First-principles data

crystal & space group & method & result \\
\hline
C18H26CuN4O8S2 & P-1, No. 2 & r²SCAN+rVV10 & formation energy from the elements -0.35 eV/atom \\
Hf4BC2 & Cmcm, No. 63 & r2SCAN meta-GGA & theoretical electronic band gap E_g with SOC included 0.00 eV \\
La2Zn2Al & C2/m & r2SCAN meta-GGA & elastic constant C11 85.2 GPa; elastic constant C12 40.0 GPa; elastic constant C13 26.9 GPa; elastic constant C22 93.1 GPa; elastic constant C23 25.2 GPa; elastic constant C33 90.4 GPa \\
AlTaVO6 & P4_2nm, No. 102 & r²SCAN+U shifted to the HSE06 gap & ordinary refractive index at 589 nm 2.27; refractive index n_c at 589 nm 2.33 \\
Y2SnAt2 & R-3m, No. 166 & r²SCAN+rVV10 & conduction-band effective mass 0.37 m0 \\
Zr6MoTe2 & P-62m, No. 189 & r2SCAN meta-GGA & Bader partial charge averaged over Zr sites 0.90 e; Bader partial charge averaged over Mo sites -2.08 e; Bader partial charge averaged over Te sites -1.66 e \\
HfNbIr6 & P4/mmm, No. 123 & r2SCAN meta-GGA & elastic constant C11 610 GPa; elastic constant C12 121 GPa; elastic constant C13 225 GPa; elastic constant C33 514 GPa; elastic constant C44 249 GPa; elastic constant C66 144 GPa \\
Au5Zn4Sn & P4/mmm & r2SCAN meta-GGA & Im ε_inter at ħω = 0.5 eV 89; Im ε_inter at ħω = 0.75 eV 84; Im ε_inter at ħω = 1 eV 65; Im ε_inter at ħω = 1.25 eV 48; Im ε_inter at ħω = 1.5 eV 34; Im ε_inter at ħω = 2 eV 22 \\
SrAuGa4 & Cmcm & r2SCAN meta-GGA & unscreened Drude ħω_p 4.93 eV; smallest principal Drude plasma energy ħω_p 4.39 eV; lowest volume plasmon energy E_p 12.81 eV; localized surface plasmon resonance quality factor −ε_1/ε_2 at 633 nm 0.56; absorptance averaged over the solar spectrum in the opaque limit 29 %; luminous transmittance T_lum for a 10 nm thin film 17 % \\
YCoB4 & I4/mmm & r2SCAN meta-GGA & plasma energy ħω_p 1.72 eV; rms electron group velocity at E_F 2.27 ×10⁵ m/s; resistivity–mean free path product (ρλ) 40.3 ×10⁻¹⁶ Ω m²; minimum plasma frequency 1.68 eV; maximum plasma energy ħω_p 1.81 eV; figure of merit ρλ along the optimal transport axis 32.7 ×10⁻¹⁶ Ω m² \\
Rb4CdPu3O12 & Im-3m, No. 229 & HSE06 hybrid DFT & theoretical band gap 2.00 eV \\
YPdF7 & P2_1/c, No. 14 & r²SCAN shifted to the HSE06 gap & threshold energy for direct absorption of 1 per micrometer 4.27 eV; theoretical absorption onset energy minus bandgap 0.15 eV; threshold energy for direct absorption of 10 per micrometer 4.60 eV; optical absorption coefficient for vertical transitions at a wavelength of 589 nm 0.00 per μm; maximum theoretical PV efficiency for a 0.5-micrometer-thick absorber (direct absorption only) 0.0 % \\
indium vanadate (InVO4) & Pnc2, No. 30 & r2SCAN meta-GGA & elastic constant C11 290 GPa; elastic constant C12 152 GPa; elastic constant C13 99.5 GPa; elastic constant C22 221 GPa; elastic constant C23 101 GPa; elastic constant C33 160 GPa \\
RbTlS & Pnma & HSE06 hybrid DFT & theoretical band gap 2.34 eV \\
Ta6W & R-3, No. 148 & r2SCAN meta-GGA & wavelength of the dip in reflectivity 560 nm; minimum reflectance of the dip 43 % \\
Sc3AsS2 & Immm, No. 71 & r2SCAN meta-GGA & K_0 100 GPa \\